First-principles data

Crystal	Symmetry	Functional	Result
L10 PdAu	P4/mmm	LDA	Hill-averaged shear modulus GH 54.34 GPa; polycrystalline Young's modulus (Hill) 150.2 GPa; Γ-point frequency of the computational cell's topmost phonon branch 201.4 1/cm; ΔE_mix vs. Fm-3m Pd and Fm-3m Au -77.33 meV atom⁻¹; isotropic Poisson ratio (VRH) 0.382; longitudinal sound velocity vl (polycrystalline) 4.163 km/s
Hg2STe	P3m1	PBEsol	Hill-averaged shear modulus GH 12.64 GPa; polycrystalline Young's modulus (Hill) 34.84 GPa; C11 63.97 GPa; C12 41.03 GPa; C13 34.17 GPa; C33 82.45 GPa
CdBeSSe	P3m1	MACE-MPA-0+D3(BJ) (machine-learned potential)	Hill-averaged shear modulus GH 24.95 GPa; polycrystalline Young's modulus (Hill) 66.51 GPa; C11 95.18 GPa; C12 48.71 GPa; C13 41.02 GPa; C33 155.6 GPa
Ta2HfC3	I4/mmm	MACE-MPA-0 (machine-learned potential)	Hill-averaged shear modulus GH 231.0 GPa; polycrystalline Young's modulus (Hill) 566.0 GPa; C11 645.6 GPa; C12 230.8 GPa; C13 155.7 GPa; C33 713.9 GPa